tetragonal Pd2CaGe2 [I4/mmm] was studied in RPA on RPBE's orbitals, for r2SCAN's lowest face, where its E_surf (RPA) equals 1.07 J m-2. orthorhombic LaCN2F [Cmcm] was studied in RPA on RPBE's orbitals, for r2SCAN's lowest face, where its E_surf (RPA) equals 0.86 J m-2. ZrTa3C4 [I4/mmm] was studied in RPA on RPBE's orbitals, for r2SCAN's lowest face, where its E_surf (RPA) equals 2.06 J m-2. Sr2IrO3 [Immm] was studied in RPA on RPBE's orbitals, for r2SCAN's lowest face, where its E_surf (RPA) equals 0.86 J m-2. Within RPA on RPBE's orbitals, for r2SCAN+rVV10's lowest face, B2 AlIr [Pm-3m] is found to have an E_surf (RPA) of 2.18 J m-2. cubic BiCoZr [F-43m] was studied in RPA on RPBE's orbitals, for r2SCAN's lowest face, where its E_surf (RPA) equals 1.70 J m-2. α-tungsten hemicarbide [P-3m1] was studied in RPA on RPBE's orbitals, for r2SCAN's lowest face, where its E_surf (RPA) equals 2.21 J m-2. cubic magnesium monoxide [Fm-3m] was studied in RPA on RPBE's orbitals, for r2SCAN+rVV10's lowest face, where its E_surf (RPA) equals 1.05 J m-2.